First-principles data

According to hybrid DFT (HSE06), the (11-20) surface plane of La$_{3}$Pd$_{2}$Ag in No. 167 (3.8 Å thick layer) has a theoretical band gap of 0.00 eV.
At the DFT (r2SCAN) level, wurtzite-derived orthorhombic ZnSnN$_{2}$ in No. 33 shows a hole mass (harmonic mean over directions) of 0.235 m_e.
At the hybrid DFT (HSE06) level, a neutral La vacancy (next to 8 Cu and 4 Pd) in La2PdCu3 in Fmmm (36-atom cell, from the pure elements) (remark: doubtful: it includes the strain energy of another functional's geometry) shows a formation energy of 3.53 eV.
According to BEEF-vdW, the $\mathrm{Bi_{V}}$ defect (site 2 of 3) in Ba$_{5}$V$_{5}$O$_{14}$ in No. 164 (1-in-5 replacement) has a density of states within about 0.4 eV of the Fermi level of 0.280 states/eV per atom, a spin polarisation near the Fermi level of 61.37 %, a net spin moment of the cell of 1.002 μB and a largest spin moment on one atom of 1.114 μB.